* KRbF4 in Cmmm, no. 65: GGA-PBEsol computed electronic band gap 0.00 eV
* Ni2GaSb in P-6m2, no. 187, lattice fixed to that of Ni2SnSb: PBEsol+DMFT computed electronic band gap 0.00 eV
* GaSeI in C2/m, no. 12: HSE06+D3 computed electronic band gap 2.06 eV
* BaSrSn2N4 in I-4: DSH+SOC computed electronic band gap 2.68 eV
* Cs2Ga2BrCl5 in P1: DD-RSH-CAM computed electronic band gap 6.76 eV
* BaGa in R-3m, no. 166, +1.5% axial strain in the [11-20] direction: HISS computed electronic band gap 0.00 eV
* ScAgCd2 in Fm-3m, no. 225, lattice fixed to that of ScAgZn2: HSE06 computed electronic band gap 0.00 eV
* WMoRu2 in Pmmm, no. 47, lattice fixed to that of WMoPt2: optB88-vdW computed electronic band gap 0.00 eV
* KMgRhCl6 in P312, no. 149: GW (G0W0 from HSE06) computed electronic band gap 4.97 eV
* MgCd2Se3 in Cmc21, +1% biaxial strain in the (001) plane: LAK computed electronic band gap 2.09 eV
* In4NP2As in Cm, no. 8: N12 computed electronic band gap 0.00 eV
* Li2ClI in I-42d, no. 122, biaxially strained by +3% in the (001) plane, cell otherwise fixed: vdW-DF3-opt1 computed electronic band gap 4.22 eV
* Ba3SrTaNbO9 in P3m1, no. 156: HSE06 computed electronic band gap 4.75 eV
* SbSeBr in P3m1: rev-vdW-DF2 computed electronic band gap 0.82 eV [observed: SbSeBr (SbSI type, Pnma): band gap 1.84 eV]
* CaY3Au4Li4 in Cm, no. 8: GGA-PBEsol computed electronic band gap 0.00 eV
* InGa3Te3Se in P3m1, no. 156, under biaxial strain of -0.75% in the (0001) plane: HLE17 computed electronic band gap 1.02 eV